First-principles data

transition-state theory on rev-vdW-DF2//r2SCAN+rVV10 (no better than guessing on published processes) predicts that the initial uptake of Mo(C6H6)2 with no inhibitor on clean W(110) vs. a-Si3N4, σ(NH2) = 4.3 nm⁻², σ(NH) = 4.3 nm⁻² (p_precursor = 10 Pa) (remark: this method missed its lab check on sticking probabilities; first steps on ideal surfaces, not a film's selectivity; one patch of a glass that a learned potential made; the limits are for a further step that takes 1 s or no time; the slab has a lower form; this approach missed its lab check on selectivity; uptake on Si3N4 may be too low; uptake on W(110) may be too high) has a lower limit of log10 of the uptake rate on W(110) over that on Si3N4 (150 °C) of 18.0, a lower limit of log10 of the uptake rate on W(110) over that on Si3N4 (250 °C) of 15.6, a lower limit of log10 of the uptake rate on W(110) over that on Si3N4 (350 °C) of 13.9, a upper limit of log10 of the uptake rate on W(110) over that on Si3N4 (150 °C) of 21.6, a upper limit of log10 of the uptake rate on W(110) over that on Si3N4 (250 °C) of 18.3 and a upper limit of log10 of the uptake rate on W(110) over that on Si3N4 (350 °C) of 16.0.